Computed values

## Sb for Ge in plane 4 (site 1, with 4 Ge as neighbours) at a contact of amorphous Ti0.50Ge0.50 on Ge, sample 1
r2SCAN (VASP, relaxed, k points: 4, spin orbit: False) results
impurity segregation energy from the bulk: -0.317 eV
ΔΦ_Bn: -0.550 eV
dopant-induced volume change ΔV: 9.12 Å³

## Cu Σ11(113) GB (2× supercell) with S substituted at its most open site
LDA (SIESTA, on a learned potential's structure, single-ζ) results
area-specific resistance: 0.6723 fΩ m²

## Se_Si at the a-Ti0.33(Si,Ge)0.67/Si0.5Ge0.5 contact (sample 4, plane 4, site 1, neighbours: 1 Ge, 3 Si)
PET-MAD (a learned potential, unrelaxed) results
impurity segregation energy from the bulk: -0.017 eV

## (11-22) ruthenium grain boundary
PET-MAD (a learned potential) results
grain boundary excess energy: 0.535 J/m2
volume expansion per unit boundary area: 0.143 Å

## oxygen on the (0001) face of osmium after a 1000-langmuir dose of O2 at 350 K
kinetic Monte Carlo on BEEF-vdW (VASP) results
oxygen coverage: 0.73 ML

## a-Ti0.62(Si,Ge)0.38/Si0.5Ge0.5 contact sample 3 with B incorporated on Ge site 3 (layer 3, neighbouring atoms: 1 Ti, 1 Ge, 2 Si)
PET-MAD (a learned potential, unrelaxed) results
impurity segregation energy from the bulk: 0.441 eV

## a Σ9(114) grain boundary in Mo with B in hole 1
PET-MAD (a learned potential) results
segregation energy per defect: -2.98 eV
grain boundary excess energy: -0.413 J/m2
volume expansion per unit boundary area: 0.418 Å

## substitutional Al on Si site 4 (6 Ti and 1 Si neighbors) in the film of the amorphous Ti0.50Si0.50/Si contact (sample 6)
r2SCAN (VASP, unrelaxed) results
impurity segregation energy from the bulk: -0.502 eV
ΔΦ_Bn: 0.0467 eV

## substitutional Sb on Si site 4 (2 Ti and 3 Si neighbors) in the film of the amorphous Ti0.33Si0.67/Si contact (sample 4)
r2SCAN (VASP, relaxed, spin orbit: False) results
impurity segregation energy from the bulk: -1.04 eV
ΔΦ_Bn: -0.09 eV
dopant-induced volume change ΔV: 4.90 Å³

## S at film void site 3 (neighbors Ti ×2, Ge ×1, Si ×2) in a-Ti0.50(Si,Ge)0.50/Si0.5Ge0.5 contact stack sample #2
PET-MAD (a learned potential, unrelaxed) results
impurity segregation energy from the bulk: -0.615 eV

## N migration along Si²⁺-O-Si³⁺ at a rough Si(001)/SiO2 interface under +6.0% strain (across site 31, Si-O-Si angle 172°)
PET-MAD (a learned potential) results
reaction energy of the hop: 1.12 eV
E_m: 1.31 eV

## O on Al(111) under +6% strain
the mean of r2SCAN and BEEF-vdW results
E_ad of O at 1/4 ML coverage: -4.51 eV
ν_⊥(O) at 1/4 ML: 366 cm⁻¹
E(swapped) − E(unswapped) for the top two layers under oxygen: 0.00 eV/atom

## a-Ti0.50Si0.50/Si interface model 14 with As_Si in plane 4 (site 4, 4 Si in the first shell)
HSE06 (our DFT code, unrelaxed) results
impurity segregation energy from the bulk: -0.223 eV
ΔΦ_Bn: -0.672 eV

## In_Si at the a-Ti0.50(Si,Ge)0.50/Si0.5Ge0.5 contact (sample 3, plane 4, site 1, neighbours: 1 Ge, 3 Si)
a tunnelling model on r2SCAN (VASP, relaxed, spin orbit: False) results
log10 of the specific contact resistance in Ω cm²: -9.35

## Σ9(221) grain boundary in Cu with C at interstitial sites 1 and 3 and substitutional C at the loose site
DFT (r2SCAN) results
segregation energy per defect: -1.01 eV
grain boundary excess energy: -1.66 J/m2
volume expansion per unit boundary area: 1.20 Å

## variant 2 of the Ru (10-13) GB with S replacing the host atoms at the large-volume site and the small-volume site
r2SCAN (VASP, on a learned potential's structure, coarse mesh) results
segregation energy per defect: -1.66 eV
grain boundary excess energy: -1.21 J/m2